| Formula | Symmetry | System | Theory | Surface energy per unit area [J/m2] |
|---|---|---|---|---|
| BaCaF4 | R-3m | (11-20) surface, 4.1 Å film | PET-OMat-S (machine-learned potential) | 0.30 |